{"formula": "ordered WS1.75Te0.25", "sg": "P3m1", "xc": "optB86b-vdW", "computed widest gap near the Fermi level [eV]": 0.344, "computed gap between filled and empty levels [eV]": 0.344}
{"formula": "LiSbO2", "sg": "P4mm", "xc": "r2SCAN+rVV10", "computed smallest direct gap [eV]": 1.941}
{"formula": "(100) Pd3Fe surface", "sg": "Pmmn", "case": "8.9 Å thin film", "xc": "PBE", "net moment [μB/atom]": 1.04}
{"formula": "PtAl2 (platinum dialuminide)", "sg": "I4/mcm", "case": "(100)-oriented surface, 15.2 Å thin film", "xc": "PBE", "mean distance to the nearest neighbour [Å]": 2.594, "distance between the film's outermost nuclei [Å]": 13.51, "shortest distance between two atoms [Å]": 2.529}